Computed values

| Compound | Space group | Method | Result |
|---|---|---|---|
| Rb2KAs2Cl9 | P321 | r2SCAN+rVV10 | electrons per atom (filled shells, As 4p) 2.3; electrons per atom (filled shells, Cl 3p) 5.5; band centre from the valence band top (filled shells, Cl 3p) -2.64 eV |
| LaAgZnF6 | P42nm | DFT-r2SCAN | energy of formation -3.00 eV per atom |
| CsPb2NpO6 | R3 | DFT-r2SCAN | volume 20.4 Å³ per atom |
| Rb2MoO2F4 | Ama2 | DFT-r2SCAN | electrons per atom (filled shells, F 2p) 5.6; band centre from the valence band top (filled shells, F 2p) -2.25 eV |